Q: What does DFT-r2SCAN give for the (0001) CsTa3O6(SeO3)2 surface (P-3m1, trigonal) (terminated by a half layer of Cs, with 3 O beneath, from the bulk band edges)?
A: The IP is 5.64 eV.

Task: estimate the DFT-r2SCAN result for the (210) surface of CsRb2SiF7 (P4/mbm) (ending in Rb over CsF (out of CsSiF), F, 2 F, Si (out of CsSiF) and 2 F, from the bulk band edges).
Answer: IP 5.89 eV

Task: estimate the DFT-HSE06 result for the (100) Cs3TbF6 surface (Fm-3m, cubic) (terminated by a half layer of Cs, with F beneath, from the bulk band edges) (remark: 4f levels left out).
Answer: IP 7.82 eV

Task: estimate the r2SCAN+rVV10 result for the (310) surface of AgTaO(SeO3)2 (Cmcm) (ending in OSe (out of O2Se) over 2 O, half a plane of Ag, Se, 2 O, O (out of O2Se) and Ta2O2, from the bulk band edges).
Answer: IP 5.46 eV

Q: What does DFT-r2SCAN give for the (110) TiSnO4 surface (I41md, tetragonal) (terminated by 2 O, with TiSn beneath, from the bulk band edges)?
A: The IP is 7.88 eV.

Task: estimate the r2SCAN+rVV10 result for the (01-1) Te2O3F2 surface (P-1, triclinic) (O-terminated, with TeF beneath, from the bulk band edges).
Answer: IP 7.03 eV

Q: What does DFT-HSE06 give for the (100) SiO2 surface (I-43m, cubic) (terminated by a half layer of O, with O beneath, from the bulk band edges)?
A: The IP is 10.96 eV.
When SiO2 (amorphous) is measured, the ionisation energy is 9.4 eV.

Task: estimate the DFT-HSE06 result for the (101) ZrVO4 surface (I41/a, tetragonal) (ZrO-terminated, with O beneath, from the bulk band edges).
Answer: IP 4.89 eV

Q: What does r2SCAN+rVV10 give for the (110) surface of Ag2InGaTe2Se2 (C2) (ending in Se over In, from the bulk band edges)?
A: The IP is 5.50 eV.

Task: estimate the DFT-HSE06 result for the (001) BaBi6O4(PO4)4 surface (P-1, triclinic) (Bi-terminated, with O beneath, from the bulk band edges).
Answer: IP 6.70 eV

Q: What does DFT-r2SCAN give for the (001) Ce3CI5 surface (P-1, triclinic) (I-terminated, with I and I beneath, from the bulk band edges)?
A: The IP is 4.05 eV.

Task: estimate the DFT-r2SCAN result for the (001) CaGe4O9 surface (C2, monoclinic) (O-terminated, with GeO2 and Ge beneath, from the bulk band edges).
Answer: IP 8.54 eV